First-principles data

## SbAs₄ (space group C2/m), neutral point defect Asᵢ, 30-atom cell, Sb-rich
MACE-MPA-0 (machine-learned potential) results
remark: doubtful: it relaxed to a cell whose proportions differ from the given one's by over 8%
E_f: 1.71 eV

## monoclinic CsHSO₄
HSE06@PBE results
theoretical largest spacing between adjacent energy levels near the Fermi level: 7.568 eV
theoretical electronic gap between occupied and empty levels: 7.568 eV

## C40 VSi₂
GGA-PBEsol results
electronic density of states near the Fermi level (within about 0.2 eV): 0.587 states/eV per atom

## LiCoPO₄ (space group I4̄), (100) slab, 7.1 Å film
GGA-PBEsol results
maximum site-projected spin moment: 2.544 μB

## Sn₇ZnO₈ (space group Pmm2), point defect N_{O} (site 6 of 6), 12.5% N
r²SCAN+D3(BJ) results
unit cell dimension a: 3.796 Å
lattice parameter b: 7.586 Å
lattice constant c: 9.266 Å
average of the 4 shortest interatomic distances from the doping site: 2.191 Å
volumetric strain based on volume per atom: -2.814 %

## Al₂NP (space group P3m1)
GGA-PBE results
heat of formation: -0.68 eV atom⁻¹

## Lu (space group P6₃/mmc), (112̄0) slab, 10.4 Å film
WC results
electronic density of states near the Fermi level (within about 0.2 eV): 1.836 states/eV per atom

## GaS, point defect As_{S} in a sheet, under +1.2% of biaxial strain in its plane, 12.5% As
GGA-PBE results
thickness between the outermost atoms: 4.712 Å
average of the 3 shortest interatomic distances from the doping site: 2.405 Å
relative change in area per atom: 0.000 %

## L12 Fe₃Pt, (111) slab, 4.2 Å film
GGA-PBEsol results
average nearest-neighbor distance: 2.560 Å
film thickness t from the outermost nuclear positions: 2.110 Å
min. internuclear distance: 2.548 Å

## KHgSb (space group P63/mmc), (11-20) surface, 9.6 Å film
GGA-PBEsol results
theoretical min. direct gap: 0.780 eV

## InGa2AlSbAs3 (space group Cm)
PET-OMAD-S (machine-learned potential) results
volume per atom: 25.5 A^3/atom

## PbSnTe2 (space group R-3m), (11-20) surface, 8.9 Å film
GGA-PBE results
IP: 4.46 eV